First-principles data

According to r2SCAN+rVV10, SnSr4Te5 (#79) has a first-neighbor distance r(Sn–Te) of 3.02 Å and a first-neighbor distance r(Sr–Te) of 3.31 Å.
According to r²SCAN, Co2Pd4As3 (Amm2) has an intraband plasma frequency of 3.23 eV, a square root of the mean-square Fermi velocity of 4.21 ×10⁵ m/s, a figure of merit ρ_0λ of 21.3 ×10⁻¹⁶ Ω m², a lowest Drude plasma frequency of 2.32 eV, a ħω_p (max) of 3.75 eV and a product of bulk resistivity and mean free path (ρ_0λ) along the optimal axis of 15.4 ×10⁻¹⁶ Ω m².
At the r²SCAN level, VBeNaO4 (#82) shows a volume of 12.8 Å³/atom.
At the r2SCAN+rVV10 level, LaSbTe (#139) shows a lightness (L*) of 60, a CIELAB a* of -2, a b* coordinate in CIELAB colour space of -9 and a CIELAB chroma of 10.
According to r²SCAN, Sn2AgNi (#164) has an intraband plasma frequency of 6.31 eV, a square root of the mean-square Fermi velocity of 8.95 ×10⁵ m/s, a figure of merit ρ_0λ of 11.4 ×10⁻¹⁶ Ω m², a lowest Drude plasma frequency of 4.62 eV, a ħω_p (max) of 7.01 eV and a product of bulk resistivity and mean free path (ρ_0λ) along the optimal axis of 9.72 ×10⁻¹⁶ Ω m².
At the r²SCAN level, Hf2NaN3 (#63) shows a hole mass parallel to the c-axis of 0.21 mₑ, a m_h* along b of 0.27 mₑ and a hole effective mass along [100] of 27 mₑ.
At the r²SCAN level, CuNi3Co3 (#176) shows an absolute value of eQV_zz/h at the nickel nucleus of 5.25 MHz, a highest nuclear quadrupole resonance frequency of nickel of 2.75 MHz, a principal EFG component V_zz at the Cu site of -0.19 ×10²¹ V/m², a η_Q(Cu) of 0.00, an absolute value of eQV_zz/h at the copper nucleus of 0.994 MHz and a highest nuclear quadrupole resonance frequency of copper of 0.497 MHz.
At the r2SCAN+rVV10 level, C12H8CoN2O6 (#15) shows an average electron effective mass of 6.80 mₑ.